r2SCAN+rVV10 gives tetragonal ordered BeTe₀.₆Se₀.₄ (#119) (remark: with most of the surface rearranged) an elongation of the Wulff shape of 1.14, a flatness of the Wulff polyhedron of 1, a proportion of the equilibrium particle surface occupied by the dominant facet type of 45 %, a Wulff-averaged surface energy of 0.64 J/m², a ΔE_f (5 nm particle) of -0.515 eV per atom and a Wulff crystal sphericity of 0.91.

r2SCAN+rVV10 gives Na2PdF5 (C2/m) an elongation of the Wulff shape of 1.13 and a proportion of the equilibrium particle surface occupied by the dominant facet type of 39 %.